According to r2SCAN+D3(BJ)-ATM, the (010) monoclinic Cs4RhO4 surface in #12 (9.9 Å thick film) has a surface energy per unit area of 0.57 J m⁻². At the DFT-HSE06 level, TaVFe4 in F-43m shows an electronic DOS in a window of about ±0.4 eV centered on the Fermi energy of 0.298 states/eV per atom, a spin polarization P close to the Fermi level of 27.18 % and a largest on-site spin moment of 2.635 μ_B. At the DFT-PBEsol level, the (100) tetragonal ZrAu2 surface in #139 (5.3 Å thick film) (remark: doubtful) shows an electronic DOS in a window of about ±0.2 eV centered on the Fermi energy of 0.802 states/eV per atom. At the DFT-PBEsol level, neutral antisite arsenic on the aluminum sublattice in orthorhombic ordered Ga0.75Al0.25As in #25 (32-site supercell) shows an avg. 1NN radial relaxation around the defect (+ outward, − inward) of 0.127 Å and a maximum host-atom displacement Δr_max of 0.138 Å. At the DFT-r2SCAN level, a neutral vanadium vacancy defect (next to 2 Al and 6 V) in orthorhombic V7Al in #65 (32-atom supercell, Al-rich conditions) shows a ΔEf of 2.75 eV. At the OFR2 level, cadmium on the chromium site in C15 NbCr2 (1 of 16 replaced) shows an electronic DOS in a window of about ±0.4 eV centered on the Fermi energy of 0.950 states/eV per atom. According to DFT-r2SCAN, orthorhombic LiCuIn4As2S4 in #31 has a computed Eg of 0.26 eV. At the HSE12s level, chlorine on the oxygen site (site 1 of 6) in triclinic CdHg2SeO6 in #2 (1 of 24 replaced) shows a computed max. energy gap near EF of 1.792 eV, a computed ε(lowest unoccupied) − ε(highest occupied) of 1.792 eV, a net spin magnetisation per cell of 1 μ_B and a largest on-site spin moment of 0.212 μ_B.